Computed values

Calculations on the F_O-Fᵢ complex in monoclinic hafnium oxide (charge +1, spin 1/2, on the O site with 3 Hf at a mean 2.08 Å, about C1 symmetry, nucleus: Hf with 6 O at 2.04 to 2.22 Å and 2 F at 2.22 to 2.43 Å, 2.21 Å from the atom with the most spin) with r2SCAN on HSE06 geometries (remark: a lower, rearranged state exists; the isotropic part lacks core polarization) yield an isotropic ¹⁷⁷Hf hyperfine coupling a of -8.94 MHz and an axial ¹⁷⁷Hf hyperfine coupling b (A∥ = a + 2b) of 0.91 MHz.